{"formula": "PtAl2 (platinum dialuminide)", "sg": "Fm-3m, cubic", "case": "point defect Re_Pt, rich limits from the elemental reference phases or the onset of spontaneous vacancy formation, neglecting secondary compound phases", "xc": "RPBE on r2SCAN geometries", "remark": "not checked against measurements", "Re impurity formation energy in the Pt-rich limit, referenced to bulk Re [eV]": 3.37, "Re impurity formation energy in the Al-rich limit, referenced to bulk Re [eV]": 0.74}
{"formula": "8.2 H atoms nm⁻² on initially bare Si0.5Ge0.5(100) with p(2×2) buckled dimers", "case": "removal of one surface atom as GeH4(g), 1.23 nm² slab cell", "xc": "HSE06//r2SCAN+rVV10", "remark": "not checked against measurements; a rebuilt layer, which a real surface needn't reach; an upper bound; its electronic state is in doubt; one random arrangement of the alloy", "energy required for removal at the least strongly held site found, any ligands being taken from the surface [eV]": 4.25}
{"formula": "a bilayer of GaSe-type GaInSe2 (Se-Ga-In-Se from the bottom) in AbbA CaaC stacking", "case": "sites lettered from the bottom, anions in capitals", "xc": "r2SCAN+rVV10", "remark": "not checked against measurements", "stacking energy relative to AbbA BccB [meV per unit cell]": 3.18, "change in electrostatic potential from the bottom vacuum to the top vacuum [mV]": -483.6, "electron transfer from the bottom layer to the top layer [×10¹² cm⁻²]": -0.91}
{"formula": "CH3N(CH3)CHC(CH3)O on the (001) face of Al/Cu-terminated η2-CuAl in the b < c < a setting", "xc": "r2SCAN+rVV10//rev-vdW-DF2", "remark": "the same calculation in rev-vdW-DF2 missed its lab check", "formation energy relative to CH4(g), H2O(g), NH3(g) and H2(g) [eV]": 3.60}
{"formula": "gaseous boron trifluoride (BF3)", "case": "B atom (bonded to 3 F), isolated-molecule calculation", "xc": "all-electron r2SCAN ΔSCF on r2SCAN+rVV10 geometries", "XPS chemical shift of B 1s vs. B bonded to 3 Cl in BCl3(g) [eV]": 2.73}
{"formula": "interstitial H in amorphous Ga-Sn oxide (Ga:Sn = 1:1)", "case": "charge -1, with H bonded to Ga at 1.57 Å, Sn at 1.98 Å, and 2.40 Å from the nearest O", "xc": "DFT (r2SCAN)", "remark": "a learned potential made the glass; this method's wavenumbers just missed their lab check", "maximum harmonic vibrational wavenumber of H [cm⁻¹]": 1922, "net Bader charge of H [e]": -0.42}
{"formula": "4H-silicon carbide", "case": "point defect Rh_Si, 4H polytype, charge -2, spin 3/2, on the hexagonal site of Si, about C3v symmetry, nucleus: Si with 4 C at 1.82 to 1.90 Å, 3.07 Å from the atom with the most spin, mean of 6 alike", "xc": "hybrid DFT (HSE06)", "remark": "the isotropic part lacks core polarization", "²⁹Si a_iso [MHz]": -3.04, "²⁹Si anisotropic hyperfine parameter b (with A∥ = a + 2b) [MHz]": 0.21}
{"formula": "freestanding HfO2 membrane with (-111) faces and 6 cation layers, derived from the monoclinic P21/c polymorph", "case": "bare, defects per 44 Å²: 1 Be on Hf and 1 V_O, dopant position: cation layer 2 (surface = 1)", "xc": "r2SCAN on r2SCAN+rVV10 geometries", "remark": "not checked against measurements; includes a move of the O vacancy to the surface", "ΔE_vac(doped) − ΔE_vac(undoped) with ΔE_vac taken as dopant-side face minus far face [eV]": -0.33}